Calculated properties

We ran r²SCAN on the tetragonal Ca₄In₂N(001) surface [I4₁/amd, tetragonal] (terminated by In over Ca) and found that its outward relaxation of surface In atoms relative to the slab center is -0.32 Å.

We ran r²SCAN on the monoclinic Sr₂Al(201̄) surface [C2/m, monoclinic] (terminated by Sr over Sr) and found that its electron work function is 2.40 eV.

When the monoclinic Sr₂Cu₂ZrSe₅(311̄) surface [C2/m, monoclinic] (terminated by Cu over SrSe, from the bulk band edges) is calculated with r²SCAN, the E_vac − E_CBM is 3.88 eV.

We ran r2SCAN with HSE06 band edges on Sr-site Li in tetragonal Sr₂GaNbO₆ [I4/m, tetragonal] (remark: further charges may be stable) and found that its ZPL position for electron capture by a center of charge 0 is 4.28 eV, its reorganisation energy λ for electron capture by a centre of charge 0 is 1.19 eV, its ⟨ħω⟩ (e⁻ capture, initial q = 0) is 54 meV, its lower bound to the Huang-Rhys S factor for electron capture at a centre in charge state 0 is 21.8, its classical electron capture barrier for charge state 0 is 2.01 eV and its emission peak energy for radiative electron capture in charge state 0 is 3.09 eV.

We ran r²SCAN on the tetragonal Mn₄CoAl₅(105) surface [P4/mmm, tetragonal] (terminated by Mn₄CoAl₅ over Mn₄CoAl₅) and found that its electron work function is 4.68 eV.

When S-site Cl in orthorhombic Ge₂S₃ [Pnma, orthorhombic] (site 4c at 0.18 0.25 -0.0, in the growth that favours it most) is calculated with r2SCAN+rVV10 with HSE06 band edges (remark: further charges may be stable), the E_form at the VBM (q = +1) is -0.33 eV.

We ran r2SCAN+rVV10 with HSE06 band edges on Cd vacancy in Mg2Cd3Se5 [I-4m2] (site 4e at 0 0 0.2) and found that its ZPL position for electron capture by a center of charge -1 is 0.96 eV, its reorganisation energy λ for electron capture by a centre of charge -1 is 0.46 eV, its ⟨ħω⟩ (e⁻ capture, initial q = -1) is 23 meV, its lower bound to the Huang-Rhys S factor for electron capture at a centre in charge state -1 is 20.2, its classical electron capture barrier for charge state -1 is 0.14 eV and its emission peak energy for radiative electron capture in charge state -1 is 0.50 eV.

When the rhombohedral ordered Hg₀.₅Cd₀.₅Te(101̄4) surface [R3m, rhombohedral] (terminated by half a plane of HgCd over 2 Te, from the bulk band edges) is calculated with HSE06, the E_vac − E_CBM is 4.69 eV.

We ran r²SCAN on the (101) surface of SrFe2As2 [I4/mmm] (ending in half a plane of Sr over Fe) and found that its tensile surface stress τ averaged over in-plane directions is 0.0 N/m.

When a substitutionally disordered alloy of Cu₂V₁.₅As₀.₅O₇ [C2/c, monoclinic] is calculated with r²SCAN, the site-averaged size of the atomic-sphere spin moment on copper is 0.67 μB.

We ran r2SCAN with HSE06 band edges on Ca-site Tm in orthorhombic CaGaO(BO₃) [Ccc2, orthorhombic] (in the growth that favours it most) and found that its E_form at the VBM (q = +1) is -3.16 eV and its E_form at the VBM (q = -1) is 7.55 eV.

When the monoclinic ordered In₀.₁₂₅Ga₀.₈₇₅N(021) surface [Cm, monoclinic] (terminated by InGa₃N₄ over N, from the bulk band edges) is calculated with r²SCAN, the valence band maximum below the vacuum level is 5.53 eV.

When Si-site Bi in alpha-quartz silica is calculated with HSE06, the trap level E_t − E_v (+/0) is 1.93 eV, the trap depth E_c − E_t (+/0) is 5.88 eV, the trap level E_t − E_v (0/-) is 3.41 eV and the trap depth E_c − E_t (0/-) is 4.40 eV.

We ran r2SCAN with HSE06 band edges on a vacancy on the Ti sublattice in monoclinic Cu₂TiSe₃ [C2/m, monoclinic] (in the growth that favours it most) (remark: further charges may be stable) and found that its midgap formation energy is 1.54 eV.

We ran HSE06 on Al on Hf's site next to Sc on Hf's site in monoclinic HfO2 [P21/c] and found that its pair binding energy for Fermi energy at mid-gap (energy cost of separating the pair) is -0.10 eV and its pair binding energy for Fermi energy at the conduction band edge (energy cost of separating the pair) is -0.10 eV.

We ran r2SCAN+rVV10 on a random alloy of Sb0.25Bi0.75 [R-3m] and found that its heat of formation is 0.00 eV per atom.

We ran r²SCAN on a random alloy of Lu0.25Bi0.75VO4 [I41/a] and found that its E_mix is 4.7 meV atom⁻¹, its regular solution parameter Ω is 0.150 eV per shared site, its theoretical density is 7.07 g/cc and its excess volume over the linear Vegard interpolation between end members is 0.1 %.

When the double perovskite Sr₂CoNbO₆(311) surface [Fm3̄m, cubic] (terminated by half a plane of Nb over SrO₃) is calculated with r2SCAN+U, the filled surface-state level above E_v is 1.01 eV, the empty surface state depth below E_C is 0.87 eV and the tensile surface stress τ averaged over in-plane directions is 0.4 N/m.

We ran r²SCAN on the orthorhombic CuSnIrS₄(101) surface [Imma, orthorhombic] (terminated by half a plane of Sn over Cu) and found that its outward relaxation of surface Sn atoms relative to the slab center is 0.19 Å.

We ran r2SCAN with HSE06 band edges on Zn on In's site in InF3 [R-3c] (in the growth that favours it most) (remark: further charges may be stable) and found that its E_form at the VBM (q = 0) is 0.65 eV and its E_form at the VBM (q = -1) is 4.12 eV.

We ran r²SCAN on a self-trapped electron in BaV8O21 [P-1] and found that its polaron binding energy is 0.18 eV, its energy level below the conduction band minimum is 0.65 eV and its lattice deformation energy is 0.47 eV.

We ran r2SCAN with HSE06 band edges on Al on Ge's site in Ga2GeO5 [Cmcm] (remark: further charges may be stable) and found that its number of unpaired electrons in the +1 charge state is 0.00, its number of unpaired electrons in the 0 charge state is 1 and its number of unpaired electrons in the -1 charge state is 0.00.

When migration of the Br interstitial in wurtzite zinc oxide [P6₃mc, hexagonal] (q=+1) is calculated with r²SCAN (remark: In r2SCAN a form with the displaced host atom further from the guest, or the host further rearranged, lies up to 0.2 eV below the lowest compact form), the ΔE_m for migration in the (0 0 1) plane is 0.54 eV and the E_m (3D, upper bound) is 0.61 eV.

When the monoclinic ZnNiP₄O₁₂(111̄) surface [C2/c, monoclinic] (terminated by half a plane of O over Zn (out of ZnO), O, PO, O, O, O, PO, P (out of PO) and O, from the bulk band edges) is calculated with HSE06, the E_vac − E_CBM is 4.01 eV.

We ran r2SCAN+rVV10 on the rhombohedral ordered Mg₀.₅Hg₀.₅Se(011̄8) surface [R3m, rhombohedral] (terminated by MgHgSe₂ over MgHgSe₂, from the bulk band edges) and found that its E_vac − E_CBM is 5.22 eV.

We ran HSE06 on O-site N in tetragonal Ag₆SiO₄(SeO₄) [I4₁/amd, tetragonal] (site 16h at 0 0.06 0.82) and found that its trap level E_t − E_v (0/-) is 0.77 eV and its trap depth E_c − E_t (0/-) is 0.04 eV.

When a substitutionally disordered alloy of CuAl₀.₇₅Ga₀.₂₅Te₂ [I4̄2d, tetragonal] is calculated with HSE06, the calculated band gap with SOC is 1.72 eV and the calculated E_g bowing factor is 0.91 eV.

We ran DD-RSH-CAM on Hg on Te's site in MgHg3Te4 [P-43m] and found that its trap level E_t − E_v (2+/0) is 0.85 eV and its trap depth E_c − E_t (2+/0) is 0.17 eV.

We ran r²SCAN on the cubic AgInCr₄Se₈(100) surface [F4̄3m, cubic] (terminated by half a plane of Ag over 2 Se, from the bulk band edges) and found that its E_vac − E_CBM is 5.19 eV.

When the (10-10) surface of CaNi2Si [P63/mmc] (ending in half a plane of Si over CaNi2) is calculated with r²SCAN, the specific surface energy is 1.78 J m-2.

We ran r²SCAN on the monoclinic In₇Cr₉S₂₄(010) surface [Cm, monoclinic] (terminated by In over 2 S, InCr₂S₄, 2 S, Cr and CrS) and found that its specific surface energy is 0.72 J m-2.

We ran r2SCAN+rVV10 with HSE06 band edges on F on Se's site in rock-salt PbSe [Fm-3m] (remark: further charges may be stable) and found that its trap level E_t − E_v (+/0) is 0.72 eV and its trap depth E_c − E_t (+/0) is 0.00 eV.